Calculated properties

Zn(C<sub>2</sub>H<sub>5</sub>)<sub>2</sub>* dissociation into Zn(C<sub>2</sub>H<sub>5</sub>)* and C<sub>2</sub>H<sub>5</sub>* on O-precovered Ru(0001) (9.8 O/nm²), lateral cell area: 1.02 nm² / harmonic transition-state theory on r²SCAN+rVV10//rev-vdW-DF2 (remark: the same calculation in rev-vdW-DF2 missed its lab check on clean surfaces' barriers; it may split as it lands; may be too fast, as any rise to the separated fragments isn't counted) / log10 of the forward rate constant in s⁻¹ (200 °C): 12.7 / log10 of the forward rate constant in s⁻¹ (300 °C): 12.7 / log10 of the forward rate constant in s⁻¹ (400 °C): 12.8
decomposition of adsorbed SiHI<sub>3</sub> to adsorbed SiHI<sub>2</sub> and adsorbed I on silicon-terminated HfSi(210) (indexed with b < c < a) / harmonic transition-state theory on RPBE//rev-vdW-DF2 (remark: an adsorbate has partly split; it probably has a faster way to split; further bonds break past the saddle) / log10 of the forward rate constant in s⁻¹ (200 °C): 13.0 / log10 of the forward rate constant in s⁻¹ (300 °C): 13.0 / log10 of the forward rate constant in s⁻¹ (400 °C): 12.9 / log10 of the backward rate constant in s⁻¹ (300 °C, per site at unit coverages): 3.5
reaction Ru(EtCp)2* → Ru(cyclo[C(CHCH3)CHCHCHCH])(EtCp)* + H* on Al-terminated RuAl(100) precovered with 1.9 (EtCp) per nm², lateral cell area: 1.61 nm² / harmonic transition-state theory on optB88-vdW//rev-vdW-DF2 (remark: the same calculation in rev-vdW-DF2 missed its lab check on clean surfaces' barriers; the layer has a lower arrangement that the search missed; the layer rearranges into a higher form than its reference, and a lower one may exist; the search may have missed a lower arrangement of the layer; may be too fast, as any rise to the separated fragments isn't counted) / log10 of the forward rate constant in s⁻¹ (200 °C): -4.0 / log10 of the forward rate constant in s⁻¹ (300 °C): -1.1 / log10 of the forward rate constant in s⁻¹ (400 °C): 0.9 / log10 of the reaction probability per collision from the gas (300 °C, if the layer doesn't block it): -8.9
reaction Cu(hfac)(cod)* → Cu(cyclo[CH<sub>2</sub>CH<sub>2</sub>CHCHCH<sub>2</sub>CHCHCH])(hfac)* + H* on Al-terminated θ-CuAl<sub>2</sub>(001) precovered with 1.6 CH<sub>3</sub>CH(CH<sub>2</sub>)CH<sub>3</sub> per nm², 1.83 nm² cell, cod: 1,5-cyclooctadiene, hfac: hexafluoroacetylacetonate / harmonic transition-state theory on r²SCAN+rVV10//rev-vdW-DF2 (remark: the same calculation in rev-vdW-DF2 missed its lab check on clean surfaces' barriers; the surface itself rearranges; an adsorbed state may be short-lived; it may split as it lands; the layer has a lower arrangement that the search missed; may be too fast, as any rise to the separated fragments isn't counted) / log10 of the forward rate constant in s⁻¹ (200 °C): -3.6 / log10 of the forward rate constant in s⁻¹ (300 °C): -0.6 / log10 of the forward rate constant in s⁻¹ (400 °C): 1.5
reaction Ti(N(CH3)2)2Cl2* → Ti(N(CH3)2)Cl2* + N(CH3)2* on Si-terminated C54-TiSi2(111) precovered with 8.8 Cl per nm², lateral cell area: 1.36 nm² / harmonic transition-state theory on optB88-vdW//rev-vdW-DF2 (remark: the same calculation in rev-vdW-DF2 missed its lab check on clean surfaces' barriers; the surface itself rearranges; the layer rearranges into a lower form than its reference; counts from the reactant's rearranged layer; the top may be too high, as its layer is in a higher form than the reactant's; the search may have missed a lower arrangement of the layer; may include a further rebuilding of the surface; DFT didn't follow the whole path; may be too fast, as any rise to the separated fragments isn't counted) / log10 of the forward rate constant in s⁻¹ (200 °C): -34.1 / log10 of the forward rate constant in s⁻¹ (300 °C): -26.7 / log10 of the forward rate constant in s⁻¹ (400 °C): -21.6
loss of adsorbed cyclo[CH<sub>2</sub>CHCHCHCHCH] from adsorbed Ir(cyclo[CH<sub>2</sub>CHCHCHCHCH])(EtCp), leaving adsorbed Ir(EtCp), on Ir(111) / harmonic transition-state theory on optB88-vdW//rev-vdW-DF2 (remark: the same calculation in rev-vdW-DF2 missed its lab check on barriers; an adsorbate's ring lies on the surface, and has nearly left its metal) / log10 of the forward rate constant in s⁻¹ (200 °C): 6.7 / log10 of the forward rate constant in s⁻¹ (300 °C): 7.8 / log10 of the forward rate constant in s⁻¹ (400 °C): 8.6
adsorbed AlH(CH<sub>3</sub>)<sub>2</sub> → adsorbed Al(CH<sub>3</sub>)<sub>2</sub> + adsorbed H on Al/Sc-terminated Al<sub>3</sub>Sc(111) bearing 2.5 acac ligands per nm², 2.03 nm² cell, acac: acetylacetonate / harmonic transition-state theory on RPBE//rev-vdW-DF2 (remark: the layer rearranges into a higher form than its reference, and a lower one may exist) / log10 of the forward rate constant in s⁻¹ (200 °C): 13.0 / log10 of the forward rate constant in s⁻¹ (300 °C): 13.1 / log10 of the forward rate constant in s⁻¹ (400 °C): 13.1 / log10 of the backward rate constant in s⁻¹ (300 °C, per site at unit coverages): 8.0 / log10 of the reaction probability per collision from the gas (300 °C, if the layer doesn't block it): -0.3
elementary step AlH(CH<sub>3</sub>)<sub>2</sub>* → Al(CH<sub>3</sub>)<sub>2</sub>* + H* on NiAl(110) (Al/Ni termination) precovered with 2.4 cyclopentadienyl (Cp) per nm², lateral cell area: 1.64 nm² / harmonic transition-state theory on rev-vdW-DF2 (remark: this method missed its lab check on clean surfaces' barriers; the layer rearranges into a higher form than its reference, and a lower one may exist; the search may have missed a lower arrangement of the layer) / log10 of the forward rate constant in s⁻¹ (200 °C): 12.0 / log10 of the forward rate constant in s⁻¹ (300 °C): 12.2 / log10 of the forward rate constant in s⁻¹ (400 °C): 12.4 / log10 of the backward rate constant in s⁻¹ (300 °C, per site at unit coverages): 12.4
reaction MoCp2Cl2* → MoCp2Cl* + Cl* on Mo(110) precovered with 6.8 Cl per nm², lateral cell area: 1.75 nm² / harmonic transition-state theory on optB88-vdW//rev-vdW-DF2 (remark: the same calculation in rev-vdW-DF2 missed its lab check on clean surfaces' barriers; an adsorbed state may be short-lived; no saddle, as the path falls straight to the products; may be too fast, as any rise to the separated fragments isn't counted) / log10 of the forward rate constant in s⁻¹ (200 °C): 10.1 / log10 of the forward rate constant in s⁻¹ (300 °C): 10.5 / log10 of the forward rate constant in s⁻¹ (400 °C): 10.8
reaction Ti(N(CH3)2)2Cl2* → Ti(N(CH3)2)Cl2* + N(CH3)2* on Al-terminated γ-TiAl(110) precovered with 7.3 Cl per nm², lateral cell area: 1.37 nm² / harmonic transition-state theory on optB88-vdW//rev-vdW-DF2 (remark: the same calculation in rev-vdW-DF2 missed its lab check on clean surfaces' barriers; the surface itself rearranges; the layer rearranges into a lower form than its reference; the layer has a lower arrangement that the search missed; counts from the reactant's rearranged layer; the top may be too high, as its layer is in a higher form than the reactant's; the search may have missed a lower arrangement of the layer; may include a further rebuilding of the surface; the layer is metastable; may be too fast, as any rise to the separated fragments isn't counted) / log10 of the forward rate constant in s⁻¹ (200 °C): -1.3 / log10 of the forward rate constant in s⁻¹ (300 °C): 0.5 / log10 of the forward rate constant in s⁻¹ (400 °C): 1.8
reaction NH<sub>3</sub>* → NH<sub>2</sub>* + H* on Rh(111) precovered with 1.3 hfac per nm², 1.57 nm² cell, hfac: hexafluoroacetylacetonate / harmonic transition-state theory on rev-vdW-DF2 (remark: this method missed its lab check on clean surfaces' barriers) / log10 of the forward rate constant in s⁻¹ (200 °C): -3.7 / log10 of the forward rate constant in s⁻¹ (300 °C): -0.7 / log10 of the forward rate constant in s⁻¹ (400 °C): 1.3 / log10 of the backward rate constant in s⁻¹ (300 °C, per site at unit coverages): 2.2
*NH<sub>2</sub> → *NH + *H on Ni<sub>2</sub>Al<sub>3</sub>(10-11) (Al-terminated) / harmonic transition-state theory on optB88-vdW//rev-vdW-DF2 (remark: the same calculation in rev-vdW-DF2 missed its lab check on barriers) / log10 of the forward rate constant in s⁻¹ (200 °C): -1.1 / log10 of the forward rate constant in s⁻¹ (300 °C): 1.4 / log10 of the forward rate constant in s⁻¹ (400 °C): 3.2 / log10 of the backward rate constant in s⁻¹ (300 °C, per site at unit coverages): -1.2
scission of Al(CH<sub>3</sub>)<sub>2</sub>ClI* into Al(CH<sub>3</sub>)ClI* and CH<sub>3</sub>* on Al-terminated ZrAl<sub>3</sub> (110) in the D0₂₃ (ZrAl3-type) structure / harmonic transition-state theory on r²SCAN+rVV10//rev-vdW-DF2 (remark: the same calculation in rev-vdW-DF2 missed its lab check on barriers) / log10 of the forward rate constant in s⁻¹ (200 °C): 1.0 / log10 of the forward rate constant in s⁻¹ (300 °C): 3.1 / log10 of the forward rate constant in s⁻¹ (400 °C): 4.5 / log10 of the backward rate constant in s⁻¹ (300 °C, per site at unit coverages): -1.1
reaction ScCl3* + SiH3* → ScCl2* + SiH3Cl* on Sc/Si-terminated ScSi(010) (axes c < a < b) / harmonic transition-state theory on RPBE//rev-vdW-DF2 (remark: no saddle was found on the path) / log10 of the forward rate constant in s⁻¹ (200 °C, per site at unit coverages): -12.5 / log10 of the forward rate constant in s⁻¹ (300 °C, per site at unit coverages): -8.1 / log10 of the forward rate constant in s⁻¹ (400 °C, per site at unit coverages): -4.9 / log10 of the backward rate constant in s⁻¹ (300 °C, per site at unit coverages): 9.9
cleavage of SiH<sub>2</sub>I<sub>2</sub>* into SiH<sub>2</sub>I* + I* on a Mo<sub>3</sub>Si(110) slab terminated by Si and pre-covered by 3.7 N(CH<sub>3</sub>)<sub>2</sub> per nm², lateral cell area: 1.35 nm² / harmonic transition-state theory on optB88-vdW//rev-vdW-DF2 (remark: the same calculation in rev-vdW-DF2 missed its lab check on clean surfaces' barriers; the layer rearranges into a higher form than its reference, and a lower one may exist; the search may have missed a lower arrangement of the layer) / log10 of the forward rate constant in s⁻¹ (200 °C): 11.4 / log10 of the forward rate constant in s⁻¹ (300 °C): 11.6 / log10 of the forward rate constant in s⁻¹ (400 °C): 11.7 / log10 of the backward rate constant in s⁻¹ (300 °C, per site at unit coverages): 5.7
splitting of SiH<sub>3</sub>SiH<sub>2</sub>SiH<sub>2</sub>* into SiH<sub>2</sub>SiH<sub>2</sub>* and SiH<sub>3</sub>* on the (010) face of NiSi terminated by nickel and silicon (b the shortest axis, c the longest) / harmonic transition-state theory on rev-vdW-DF2 (remark: this method missed its lab check on barriers; an adsorbate has partly split) / log10 of the forward rate constant in s⁻¹ (200 °C): 7.4 / log10 of the forward rate constant in s⁻¹ (300 °C): 8.4 / log10 of the forward rate constant in s⁻¹ (400 °C): 9.0